DFT results

- Fd-3m La2Hf2O7(110) on F-43m InAs(110): r²SCAN+rVV10 with HSE06 band edges valence offset (film less substrate) -2.37 eV, conduction offset (film less substrate) 3.24 eV
- Rh₃Se₈ in contact with β-Ga₂O₃(001): r²SCAN interface energy 1.75 J/m²
- cubic GaAs(111)A/cubic GaP(111)B interface, coincidence cell 3: r²SCAN+rVV10 with dielectric-dependent hybrid r²SCAN band edges (remark: not checked against measurements) valence offset (film less substrate) 0.49 eV, conduction offset (film less substrate) -0.46 eV
- tetragonal Pt₃Ge(211) grown on rock-salt MgO(100): r²SCAN+rVV10 shortest distance across 1.95 Å, interface dipole 1.79 eV
- cubic YMg(111) grown on orthorhombic Si₂CN₄(100): r²SCAN+rVV10 (remark: this method failed a lab check: work of separation) work of separation 2.14 J/m²
- fluorite CaF₂(111) grown on cubic BAs(110): r²SCAN+rVV10 work of separation 0.66 J/m², shortest distance across 1.46 Å, interface dipole -1.46 eV
- tetragonal ZrSiSe(001) grown on trigonal HfS₂(0001): r²SCAN+rVV10 shortest distance across 3.38 Å, interface dipole -0.32 eV
- SnS₂/GaS van der Waals heterostructure: r²SCAN+rVV10 with HSE06 band edges (remark: this method failed a lab check: barrier for holes) hole barrier from the lower sheet into the upper 0.569 eV
- Si0.5625Ge0.4375/Si0.875Ge0.125 on Si(001): HSE06 with spin–orbit coupling electron barrier from the first layer into the second -0.117 eV, hole barrier from the first layer into the second 0.322 eV, calculated first layer's gap 0.816 eV, calculated second layer's gap 1.022 eV
- orthorhombic MgTe₂O₅(010) contacted by tetragonal YSi₂(101): r²SCAN+rVV10 with HSE06 band edges (remark: this method failed a lab check: a barrier's change between two metals on one substrate) electron barrier 0.94 eV, hole barrier 2.33 eV
- amorphous Mg₀.₅Si₀.₅O₁.₂₉N₀.₁₄/4H-SiC: r²SCAN (remark: a learned potential made the glass) insulator density 2.527 g/cm³, insulator's optical permittivity 2.503
- Al0.4375Ga0.5625P0.6875Sb0.3125/In0.1875Ga0.8125As on GaAs(001): HSE06 with spin–orbit coupling electron barrier from the first layer into the second -0.403 eV, hole barrier from the first layer into the second -0.071 eV, calculated first layer's gap 1.509 eV, calculated second layer's gap 1.035 eV
- Pnma NiSi(001) on P63/mmc InSe(0001): r²SCAN+rVV10 (remark: this method failed a lab check: work of separation) work of separation 0.46 J/m²
- monolayer GeS on TiSe2: r²SCAN+rVV10 unrelaxed work of separation 0.322 J/m², spacing 3.146 Å, work function of the contact 5.518 eV, change of vacuum level on adding the sheet -0.263 eV
- TiSi in contact with Si(111), with segregated In: r²SCAN interface energy 1.43 J/m²
- Ru in contact with InAs(110): r²SCAN with HSE06 band edges (remark: this method failed a lab check: a barrier's change between two contacts on one III–V crystal; this method failed a lab check: a barrier's change between two nitrides or other such compounds on Si or Ge) electron barrier -0.63 eV, hole barrier 0.88 eV